HISS run on missing O atom with 2 H atoms added, near the boundary of amorphous HfO₂ on amorphous InGa₃Zn₂O₈, 0.1 Å from interface 2 on the amorphous HfO₂ side (remark: one site in one model; one charge is only metastable; the glass itself may hold the carrier; the passivant doesn't stay bonded at the defect; includes a wider rearrangement of the stack; the same calculation in HSE06 missed its lab check) finished: trap energy ET − EV for the +4/+3 transition, with respect to the a-InGa₃Zn₂O₈ valence band = 4.60 eV
HISS run on a-Al₂O₃/a-InGa₃Zn₂O₈ interface with a nearby oxygen vacancy, 0.3 Å from interface 1 on the amorphous InGa₃Zn₂O₈ side (remark: one site in one model; a metastable level in HSE06; the same calculation in HSE06 missed its lab check) finished: trap energy ET − EV for the +1/0 transition, with respect to the a-InGa₃Zn₂O₈ valence band = 2.69 eV